When Cs2ScI5 (P4/mmm) (-1.5% uniaxial strain along [001]) is calculated with HSE (remark: doubtful), the mean electron effective mass is 2.24 electron masses. When CoRuSi₃V (No. 25) is calculated with r²SCAN, the volume is 14.0 Å³ per atom. We ran BEEF-vdW on RuW3Ni2Ag2Al8 (Fmmm) and found that its volume is 14.8 Å³ per atom. We ran LAK on Pt2Si3 (P63/mmc) (at 8 GPa) and found that its density of states within about 0.2 eV of the Fermi level is 0.229 states/eV per atom. When SrAuSn3 (I4mm) is calculated with SCAN, the density of states within about 0.2 eV of the Fermi level is 0.262 states/eV per atom. We ran HSE on Hf₃Rh₄V (No. 139) (using the Nb₃VRh₄ cell parameters) and found that its density of states within about 0.2 eV of the Fermi level is 0.518 states/eV per atom and its spin polarisation near the Fermi level is -0.56 %. We ran BLYP on Ag₂Cr (No. 139) and found that its net magnetic moment is 0.00 μB per atom. When MgCd3SeTe3 (R3m) is calculated with SG4, the hole mass (harmonic mean over directions) is 0.206 m_e.